Calculations on AlInB2N4 (No. 6) (+1% biaxial strain parallel to (010)) with PBE yield an electron band mass of 0.29 m₀. Calculations on BiNbLi2O6 (No. 146) with mBJ yield an electron band mass of 1.06 m₀.